Computed values

With DFT-PBEsol, we obtain for Sc3In2N5 (C2/m) a bulk modulus of 198 GPa.

With DFT-HSE06, we obtain for CuAgLa2 (P4/mmm) a bulk modulus of 50 GPa.

With SevenNet-0 (machine-learned potential), we obtain for Ti2NbPd (Fm-3m) a bulk modulus of 149 GPa.

Calculations on NbRb2SeBrCl4 (I4mm) with PET-MAD-S 1.6 (machine-learned potential) yield a bulk modulus of 15 GPa.

Calculations on GaPtV (F-43m) with DFT (LDA) yield a bulk modulus of 187 GPa.

Calculations on Tl4GeBi2S (I-42m) with SevenNet-l3i5 (machine-learned potential) yield a bulk modulus of 37 GPa.

Calculations on Y2GaSb4 (P-4m2) with PET-OMAD-S (machine-learned potential) yield a bulk modulus of 58 GPa.

Calculations on Zr3C2N (I4/mmm) with DFT-r2SCAN yield a bulk modulus of 243 GPa.

Calculations on RuMoTi2 (Fm-3m) with vdW-DF-C09 yield a bulk modulus of 219 GPa.

With DFT-PBEsol, we obtain for Zn2Li2CaBa (P-3m1) a bulk modulus of 21 GPa.

Calculations on K6B2Sb2AsP (P1) with SevenNet-l3i5 (machine-learned potential) yield a bulk modulus of 13 GPa.

Calculations on MgZnSi2P4 (Cm) with PET-OMAD-S+D3(BJ) (machine-learned potential) yield a bulk modulus of 84 GPa.